DFT (r2SCAN) predicts that Ta$_{4}$Pd [Fmmm] has a shear modulus of 54 GPa and a Young's modulus of 150 GPa.

DFT (r2SCAN) gives Ti16O31 [C2/m] a shear modulus of 55 GPa and a Young's modulus of 149 GPa.

r2SCAN+rVV10 gives CdSe2 [P-421m] a shear modulus of 12 GPa and a Young's modulus of 32 GPa.

DFT-PBEsol gives ZrNiAs [Pnma] a shear modulus of 80 GPa and a Young's modulus of 209 GPa.

r2SCAN+U predicts that MoTeO$_{6}$ [P2$_{1}$/c] has a shear modulus of 95 GPa and a Young's modulus of 203 GPa.

DFT (r2SCAN) gives Hf$_{2}$V$_{3}$N$_{5}$ [C2/m] a shear modulus of 175 GPa and a Young's modulus of 426 GPa.

DFT (r2SCAN) predicts that L12 FePd3 [Pm-3m] has a shear modulus of 73 GPa and a Young's modulus of 195 GPa.

r2SCAN+rVV10 gives CdCON$_{2}$H$_{4}$Cl$_{2}$ [P$\bar{1}$] a shear modulus of 8 GPa and a Young's modulus of 22 GPa.

DFT (r2SCAN) predicts that ZrPdAu [Pnma] has a shear modulus of 62 GPa and a Young's modulus of 164 GPa.

r2SCAN+rVV10 predicts that KNi4Sc16Ge4Te16 [P2/m] has a shear modulus of 25 GPa and a Young's modulus of 63 GPa.

r2SCAN+U gives BaSr$_{11}$Fe$_{8}$O$_{24}$ [C2/m] a shear modulus of 58 GPa and a Young's modulus of 150 GPa.

DFT (r2SCAN) predicts that TiFeSb [P4$_{2}$/mmc] has a shear modulus of 60 GPa and a Young's modulus of 148 GPa.

Experiment gives NbO2 (I41/a) a shear modulus of 97.19 GPa (tetragonal, 296 K, Hill average from single-crystal constants, ultrasonic pulse). DFT (r2SCAN) predicts that alpha-NbO$_{2}$ has a shear modulus of 91 GPa and a Young's modulus of 242 GPa.

r2SCAN+rVV10 predicts that RuOsTe4 [P21/c] has a shear modulus of 94 GPa and a Young's modulus of 228 GPa.

DFT-PBEsol gives Ca$_{4}$Cu$_{2}$Te$_{3}$ [P$\bar{3}$m1] a shear modulus of 25 GPa and a Young's modulus of 64 GPa.

r2SCAN+rVV10 predicts that NaLiSc2Te4 [R-3m] has a shear modulus of 25 GPa and a Young's modulus of 61 GPa.